Sr6PdAu (R-3), 197Au Mössbauer spectroscopy by r2SCAN meta-GGA → nuclear quadrupole splitting of Au 0.36 mm/s, zz component of the Au electric-field-gradient tensor in its principal axis system 3.36 ×10²¹ V/m², η of the EFG at Au 0.00
Na2UPuN4 (P2/m) by r2SCAN meta-GGA → valence band effective density of states Nv at 300 K 1.3e+20 per cm³, valence-band separation Ev1 − Ev2 within the VBM spin channel 0.00 eV, absolute VBM↑–VBM↓ separation 0.71 eV
SrLa2MgIr (P4/mmm) by r2SCAN meta-GGA → La quadrupolar coupling constant CQ (absolute value) 43.6 MHz, frequency of the uppermost La NQR line 9.24 MHz
amorphous Si3N4, Os on Si's site, mean over sites by HSE06 hybrid DFT (remark: this method missed its lab check in oxides; a learned potential made the glass) → unrelaxed charge transition level from E_VBM, +2 → +1 in the +2 geometry 0.61 eV, energy separation from the vertical +2 → +1 level up to the conduction band edge 3.62 eV, unrelaxed charge transition level from E_VBM, +1 → 0 in the +1 geometry 1.66 eV, energy separation from the vertical +1 → 0 level up to the conduction band edge 2.55 eV, unrelaxed charge transition level from E_VBM, 0 → +1 in the 0 geometry 0.28 eV, energy separation from the vertical 0 → +1 level up to the conduction band edge 3.93 eV
Na3Dy2BiTe6 (C2/m) by HSE06 hybrid DFT (remark: 4f levels left out) → theoretical Eg (with SOC) 1.82 eV, theoretical Eg^dir (with SOC) 1.83 eV
CaTi2O4 (Pnma) by r2SCAN meta-GGA → magnon energy bandwidth 246 meV, lowest magnon velocity 6.3 km s⁻¹
MgIr2Si2 (I4/mmm) by r2SCAN meta-GGA → Ir quadrupolar coupling constant CQ (absolute value) 118 MHz, frequency of the uppermost Ir NQR line 58.9 MHz
RbNaZn2P2 (P-3m1), manganese at the zinc position, in the growth that favours it most by r²SCAN with HSE06 band edges → ΔHf (EF = E_VBM + Eg/2) 0.96 eV
Sc2IrCu (P4/mmm), 193Ir Mössbauer spectroscopy by r2SCAN meta-GGA → nuclear quadrupole splitting of Ir 0.48 mm/s, zz component of the Ir electric-field-gradient tensor in its principal axis system 3.14 ×10²¹ V/m², η of the EFG at Ir 0.00
Ca6IrZn2 (P21/c) by r2SCAN meta-GGA → zz component of the Ir electric-field-gradient tensor in its principal axis system 5.60 ×10²¹ V/m², η of the EFG at Ir 0.55, Ir quadrupolar coupling constant CQ (absolute value) 110 MHz, frequency of the uppermost Ir NQR line 58.0 MHz
MnNi3Al2 (P-3m1) by r2SCAN meta-GGA → shear modulus 51.7 GPa, Young's modulus (Y) 141 GPa, universal anisotropic index 17
Ag2BeSnSe4 (I-4) by GW (G₀W₀@r²SCAN) → theoretical minimum direct energy gap 1.66 eV, theoretical Eg (with SOC) 1.62 eV, theoretical Eg^dir (with SOC) 1.62 eV
LaVO3 (P2_1/c) by r²SCAN+U → hole effective mass along [001] 3.2 m₀, b-axis hole effective mass 5.5 m₀ [expt.: LaVO3 (Pnma): hole mass 17 m_e (polycrystal, from transport data)]
Ga4Se3S (P63mc) by HSE06 + SOC → intrinsic σ/τ along the a axis at 900 K 4.2e-05 ×10¹⁸ per Ω m s
Pt3Sn(111) contact to 1L-BiOBr by r²SCAN+rVV10 with HSE06 band edges (remark: this method failed a lab check: a barrier's change between two contacts, against spectra) → Ec − EF at the interface -0.002 eV
cubic Laves phase PuNi2 (Fd-3m) by r2SCAN meta-GGA → D(EF) with spin-orbit interaction 0.66 per eV per atom